Relaxed structures from a DFT study of the gas-phase ligand exchange TiH3I + AlH3 → TiH4 + AlH2I

They can include metastable forms and fragments. Learned potentials proposed many of the starting structures.

The reactants' complex (1 Al, 6 H, 1 I and 1 Ti atoms, singlet), relaxed in ωB97X-D3(BJ):
9
pbc="F F F"
Ti -0.239 -0.579 -0.699
H -0.857 -1.775 0.296
H -1.543 0.336 -1.215
H 0.475 1.18 -0.554
I 0.797 -1.69 -2.725
Al 0.437 0.938 1.112
H -1.052 0.264 0.844
H 1.044 -0.58 0.707
H 0.937 1.905 2.235
